Simulation summary

RPBE predicts that the (312̄) surface of AlAuPd₆ [C2/m] (remark: on (31−2), nearest to Al and Pd) has a RPBE energy barrier for dissociative chemisorption of H₂O(g) of 0.44 eV, a dissociation barrier of adsorbed H₂O (RPBE) of 0.58 eV, an E_TS for H₂O dissociation in RPBE of 0.44 eV and a final-state energy E_FS for H₂O dissociation (adjacent fragments, RPBE) of -0.27 eV. RPBE predicts that the (001) surface of Zr2Ge3 [Pmmn] (remark: on (001), next to Ge) has a RPBE energy barrier for dissociative chemisorption of H₂O(g) of 0.94 eV, an E_TS for H₂O dissociation in RPBE of 0.94 eV and a final-state energy E_FS for H₂O dissociation (adjacent fragments, RPBE) of 0.39 eV.